Calculated properties

Task: estimate the PBEsol ΔSCF on r²SCAN+rVV10 geometries result for a surface Zr atom (bonded to 6 O, and to N of the adsorbate; 1.5 Å below the adsorbate-free surface's top heavy atom; one of 2 alike) beside the adsorbed product of the step O-H* + ZrCp(NMe2)3 → O-Zr(C5H5)(NMe2)2* + HNMe2 on hydroxylated monoclinic ZrO2(-111), with 4.5 bridging OH per nm² (coverage 0.75 per nm²) (remark: its lab check passed, but had no case like this; its calibration, in a metal, may not carry over; the product may have lower forms; less sure for a transition metal in a compound).
Answer: core-level Zr 3d5/2 binding energy (from the vacuum level of the adsorbate-free surface, calibrated to one measured line) 185.73 eV